DFT results

La4Cd2As5 in P-3m1, trigonal by r2SCAN meta-GGA => net magnetization 0.00 μ_B/atom
BaRh3Bi2 in P6/mmm, hexagonal by r2SCAN meta-GGA => net magnetization 0.00 μ_B/atom
Sr2TiVO6 in P4/mmm, tetragonal by r2SCAN+U => net magnetization 0.00 μ_B/atom
CaMo2O7 in P-1 by r2SCAN meta-GGA => net magnetization 0.00 μ_B/atom
marcasite-type RuP2 in Pnnm by DFT (PBE) => net magnetization 0.00 μ_B/atom
AuAsSe in P21/c, monoclinic by r2SCAN+rVV10 => net magnetization 0.00 μ_B/atom
U2Pt5In4 in P-3m1, trigonal by r2SCAN meta-GGA => net magnetization 0.00 μ_B/atom
Ti6IrGe in Pm-3 by r2SCAN meta-GGA (remark: the magnetic order is undecided) => net magnetization 0.10 μ_B/atom
Li5GaSe4 in P-42m, tetragonal by HSEsol => net magnetization 0.00 μ_B/atom
chalcopyrite MgSiAs2 in I-42d, tetragonal by HSE06 hybrid DFT => net magnetization 0.00 μ_B/atom
KLiIn in I-42m, tetragonal by r2SCAN meta-GGA => net magnetization 0.00 μ_B/atom
LiMgAlH6 in P42nm, tetragonal by r2SCAN meta-GGA => net magnetization 0.00 μ_B/atom
LaMg2H7 in P41212, tetragonal by r2SCAN meta-GGA => net magnetization 0.00 μ_B/atom
Cu2GeBr4 in Cmmm by r2SCAN+rVV10 => net magnetization 0.00 μ_B/atom
AuInPb in P42/mmc, tetragonal by r2SCAN meta-GGA => net magnetization 0.00 μ_B/atom
Ra2AcSbO6 in R3, rhombohedral by r2SCANh => net magnetization 0.00 μ_B/atom
Li5Mn3N4 in P-42m, tetragonal by r2SCAN meta-GGA => net magnetization 0.00 μ_B/atom
Na4Fe2OsAs4 in I-42m, tetragonal by r2SCAN+rVV10 => net magnetization 0.00 μ_B/atom
Zn2InCrTe4 in P-3m1, trigonal by r2SCAN+rVV10 (remark: the magnetic order is undecided) => net magnetization 0.38 μ_B/atom
Tl2Pt3Se2S2 in P2/m, monoclinic by r2SCAN+rVV10 => net magnetization 0.00 μ_B/atom
ordered Ta0.25Nb0.75 in Fm-3m, cubic by DFT (PBE) => net magnetization 0.00 μ_B/atom
Sr2MgSi2O7 in P-1 by r2SCAN meta-GGA => net magnetization 0.00 μ_B/atom
Ca2Zn2P2Te in P63/mmc by r2SCAN+rVV10 => net magnetization 0.00 μ_B/atom
BaMnRuP2 in P4/mmm by r2SCAN meta-GGA => net magnetization 0.00 μ_B/atom